Calculated properties

| Crystal | Space group | Case | Method | Electronic permittivity, as AMSET was given it |
|---|---|---|---|---|
| Cu3PSe3S | Cm, No. 8 | - | perturbation theory (r2SCAN) | 12.6 |
| PbBiTe4 | R-3m | temperature: 600, bands: hse06, carriers: holes, doping: 19 | perturbation theory (r2SCAN) | 25.1 |
| TaCuAg2Te4 | P-42m, No. 111 | temperature: 600, bands: hse06, carriers: electrons, doping: 19 | perturbation theory (r2SCAN) | 7.0 |
| CdCu2SiTeS3 | Cm, No. 8 | - | perturbation theory (r2SCAN) | 7.7 |
| Au6Th3Ba3Sb8 | R3, No. 146 | temperature: 300, bands: hse06, carriers: holes, doping: 19 | perturbation theory (r2SCAN) | 23.3 |
| VCs2SbO6 | Pnma, No. 62 | temperature: 900, bands: hse06, carriers: electrons, doping: 19 | perturbation theory (r2SCAN) | 3.0 |
| TaZr2Sr2NaN6 | C2/m, No. 12 | temperature: 300, bands: hse06, carriers: electrons, doping: 19 | perturbation theory (r2SCAN) | 8.1 |
| ScCuOSe | P4/nmm, No. 129 | temperature: 600, bands: hse06, carriers: holes, doping: 21 | perturbation theory (r2SCAN) | 8.6 |
| CuAsTeSe | P21/c, No. 14 | temperature: 600, bands: hse06, carriers: holes, doping: 19 | perturbation theory (r2SCAN) | 13.0 |
| ZnHgGeTe4 | I-4, No. 82 | temperature: 600, bands: hse06, carriers: electrons, doping: 19 | perturbation theory (r2SCAN) | 11.7 |
| NaBaCdBi | F-43m | temperature: 300, bands: hse06, carriers: holes, doping: 19 | perturbation theory (r2SCAN) | 27.4 |
| monoclinic BiBaO3 | C2/m, No. 12 | temperature: 900, bands: hse06, carriers: holes, doping: 19 | perturbation theory (r2SCAN) | 8.4 |